Computed values

Formula & System & Functional & Remark & Energy of the initial state relative to the neutral passivated site alone [eV] & Energy of the transition state relative to the neutral passivated site alone [eV] & Energy of the final state relative to the neutral passivated site alone [eV] \\
\hline
near-interface N dangling bond with two Si back bonds for Si3N4 on polar-oriented Al0.25Ga0.75N & 4.8 Å into the amorphous Si3N4 from interface 2, the N face, (000-1), of Al0.25Ga0.75N against Si3N4, total charge 0, reaction: N-H → bare N + H on a nearby anion & HISS & one path at one site in one model; not checked against measurements & 0.23 & 0.51 & 0.02 \\